Calculated properties

Crystal & Space group & Theory & Formation energy [eV/atom] \\
\hline
rhombohedral ordered Ta0.5Nb0.5C & R-3m & r2SCAN & -0.67 \\
LiAlCl4 & P-42c & r²SCAN+rVV10 & -1.95 \\